compound & system & theory & net Bader charge of the adsorbate [e] & vacuum level shift upon adsorption [eV] \\
\hline
hydroxylated β-Ga$_{2}$O$_{3}$(010) (5.8 terminal + 5.8 bridging OH per nm²) with adsorbed PH$_{3}$ & coverage 0.73 per nm², intact & r2SCAN+rVV10 & 0.09 & -0.28 \\